{"formula": "Ge2Sb2Se2Te3", "sg": "Cm", "case": "-0.75% biaxial strain in the (100) plane", "xc": "DFT (PBEsol)", "longest Se bond length in the first coordination shell [Å]": 3.210, "lattice strain Δd/d_0 of the (100) planes [%]": 0.219}
{"formula": "Bi₃Se₄Br", "sg": "C2/m, #12", "case": "-0.8% uniaxial strain along [010]", "xc": "DFT (PBEsol)", "longest Se bond length in the first coordination shell [Å]": 2.836, "⟨ε_⊥⟩ [%]": 0.240}
{"formula": "W3MoSe8", "sg": "Pmm2", "case": "-0.75% biaxial strain in the (010) plane", "xc": "PBE+D3(BJ)", "longest Se bond length in the first coordination shell [Å]": 2.530, "lattice strain Δd/d_0 of the (010) planes [%]": 0.297}
{"formula": "Pb4SSe2Te", "sg": "Cm", "case": "+0.75% biaxial strain in the (100) plane", "xc": "DFT (PBEsol)", "longest Se bond length in the first coordination shell [Å]": 3.105, "lattice strain Δd/d_0 of the (100) planes [%]": -0.832}
{"formula": "PbSeO₃", "sg": "P2₁/m, #11", "case": "-0.5% uniaxial strain along [100]", "xc": "rev-vdW-DF2", "longest Se bond length in the first coordination shell [Å]": 1.743, "⟨ε_⊥⟩ [%]": 0.180}
{"formula": "Sn₄S₂TeSe", "sg": "Pm, #6", "case": "at 6 GPa", "xc": "DFT (PBEsol)", "longest Se bond length in the first coordination shell [Å]": 2.762, "volume change [%]": -11.65}
{"formula": "Cs₂CuNbSe₄", "sg": "Fddd, #70", "xc": "DFT (PBEsol)", "longest Se bond length in the first coordination shell [Å]": 2.420}
{"formula": "In₃Ga₃S₂Se₄", "sg": "Cm, #8", "case": "-1.5% biaxial strain in the (001) plane", "xc": "PBE+D3(BJ)", "longest Se bond length in the first coordination shell [Å]": 2.625, "lattice strain Δd/d_0 of the (001) planes [%]": 0.661}
{"formula": "Se", "sg": "C2/m", "case": "at 1.5 GPa", "xc": "r2SCAN meta-GGA", "longest Se bond length in the first coordination shell [Å]": 3.091, "volume change [%]": -2.566}
{"formula": "NbW₃Se₈", "sg": "Imm2, #44", "case": "at 2 GPa", "xc": "PBE+D3(BJ)", "longest Se bond length in the first coordination shell [Å]": 2.571, "volume change [%]": -3.390}
{"formula": "CdMnSe2", "sg": "Cm", "case": "+0.8% biaxial strain in the (010) plane", "xc": "DFT (PBEsol)", "longest Se bond length in the first coordination shell [Å]": 2.643, "lattice strain Δd/d_0 of the (010) planes [%]": -0.900}
{"formula": "Pb₆S₃SeTe₂", "sg": "C2/m, #12", "case": "-1% biaxial strain in the (100) plane", "xc": "DFT (PBE)", "longest Se bond length in the first coordination shell [Å]": 3.129, "lattice strain Δd/d_0 of the (100) planes [%]": 0.731}
{"formula": "PtPdSe₄", "sg": "P2₁/c, #14", "case": "+1% uniaxial strain along [010]", "xc": "rev-vdW-DF2", "longest Se bond length in the first coordination shell [Å]": 2.477}
{"formula": "BiSb₃Se₄Te₂", "sg": "Pm, #6", "case": "+1.5% biaxial strain in the (001) plane", "xc": "PBE+D3(BJ)", "longest Se bond length in the first coordination shell [Å]": 2.948, "lattice strain Δd/d_0 of the (001) planes [%]": -1.683}
{"formula": "ordered CdS₀.₈Se₀.₂", "sg": "Imm2, #44", "xc": "DFT (PBEsol)", "longest Se bond length in the first coordination shell [Å]": 2.627}
{"formula": "SnSe", "sg": "Cmcm, #63", "case": "-1.5% uniaxial strain along [100]", "xc": "rVV10", "longest Se bond length in the first coordination shell [Å]": 3.061, "⟨ε_⊥⟩ [%]": 0.470}
{"formula": "SbGaSe2Te", "sg": "Cm", "case": "-0.5% biaxial strain in the (100) plane", "xc": "PBE+D3(BJ)", "longest Se bond length in the first coordination shell [Å]": 2.930, "lattice strain Δd/d_0 of the (100) planes [%]": 0.578}
{"formula": "Sb₄Se₃SI₄", "sg": "Pm, #6", "case": "+2% uniaxial strain along [100]", "xc": "PBE+D3(BJ)", "longest Se bond length in the first coordination shell [Å]": 2.804, "⟨ε_⊥⟩ [%]": -0.388}
{"formula": "In₂Al₂S₃Se", "sg": "Pm, #6", "case": "+0.75% biaxial strain in the (010) plane", "xc": "DFT (PBEsol)", "longest Se bond length in the first coordination shell [Å]": 2.678, "lattice strain Δd/d_0 of the (010) planes [%]": -0.294}
{"formula": "ordered CrSe₀.₅Te₀.₅", "sg": "Pmn2₁, #31", "xc": "DFT (PBEsol)", "longest Se bond length in the first coordination shell [Å]": 2.609}
{"formula": "Pd7Se2", "sg": "P21/c", "case": "-3.6% biaxial strain in the (010) plane", "xc": "DFT (PBEsol)", "longest Se bond length in the first coordination shell [Å]": 2.720, "lattice strain Δd/d_0 of the (010) planes [%]": 5.314}
{"formula": "Mo3SnS4Se4", "sg": "Pmm2", "case": "-0.75% biaxial strain in the (010) plane", "xc": "PBE+D3(BJ)", "longest Se bond length in the first coordination shell [Å]": 2.712, "lattice strain Δd/d_0 of the (010) planes [%]": 0.470}
{"formula": "CdSSe₄", "sg": "Pmn2₁, #31", "case": "-0.8% uniaxial strain along [100]", "xc": "r²SCAN+D3(BJ)", "longest Se bond length in the first coordination shell [Å]": 2.914, "⟨ε_⊥⟩ [%]": 0.234}
{"formula": "SnGe₇SSe₇", "sg": "Pm, #6", "case": "-0.75% uniaxial strain along [001]", "xc": "rVV10", "longest Se bond length in the first coordination shell [Å]": 2.831}